Computed values

Within GGA-PBE, HgTe [F-43m, cubic] (uniaxial [110] strain of +1.6%) is found to have an energy relative to the unstrained cell of 0.996 meV/atom and a uniaxial stress, positive in tension of 0.559 GPa. Within r²SCAN, Br4Cd3Cl2 [P-1, triclinic] ((100) biaxial strain, ε = -3.6%) (remark: doubtful) is found to have a hole mass (harmonic mean over directions) of 1.184 m_e. S3SbTl3 [R3m, rhombohedral] (uniaxial [11-20] strain of +2.25%, laterally clamped) was studied in SevenNet-0 (machine-learned potential), where its energy relative to the unstrained cell equals 0.392 meV/atom and its uniaxial stress, positive in tension equals 0.202 GPa. Within LDA, Al4CN3Ti8 [P2/m, monoclinic] (remark: doubtful: the average over energy may be far from the value at the Fermi level itself, and can even change the other way) is found to have a density of states within about 0.4 eV of the Fermi level of 0.448 states/eV per atom. PbSn [Pmma] was studied in LAK, where its calculated band gap equals 0.0 eV. LiMn2Te4 [Fd-3m] (spins ferromagnetic) was studied in GGA-PBE, where its volume equals 27 Å³ per atom. In experiments on AsGa (F-43m), a = 5.653 Å (zincblende, 300 K) and the density is 5.32 g/cm³ (zincblende, 300 K). Within GGA-PBEsol, ZB AsGa is found to have a lattice constant a of 5.661 Å, a density of 5.296 g/cm³, a mean distance to the nearest neighbour of 2.451 Å, a shortest distance from Ga to its first shell of neighbours of 2.451 Å and a longest distance from Ga to its first shell of neighbours of 2.451 Å. ReS2Se2Sn [P3m1, trigonal] was studied in LDA, where its density of states within about 0.4 eV of the Fermi level equals 0.495 states/eV per atom. AlAs2Ga2N [Cm, monoclinic] was studied in vdW-DF-cx, where its density of states within about 0.2 eV of the Fermi level equals 0.030 states/eV per atom. Within SevenNet-l3i5+D3(BJ) (machine-learned potential), hexagonal BaCl2 is found to have a lowest optical phonon at the zone centre (negative if imaginary) of 37.45 cm⁻¹. ZrCl4 [P2/c] (+3.6% shear strain between [001] and [010]) was studied in LDA, where its mean electron effective mass equals 2.21 electron masses. WMoSe3Te [P3m1] (at 3 GPa) was studied in PBE+D3(BJ), where its volume equals 20 Å³ per atom.